## a-HfO2 with a surface OH coverage of 6.7 per nm², diethyl disulfide adsorbed, 1.19 nm² cell
r²SCAN+rVV10 results
remark: one patch of a glass that a learned potential made
shortest sulfur–hafnium distance, from the molecule to the surface: 2.99 Å
shortest sulfur–hydrogen distance, from the molecule to the surface: 2.37 Å
net Bader charge on the adsorbed molecule: 0.05 e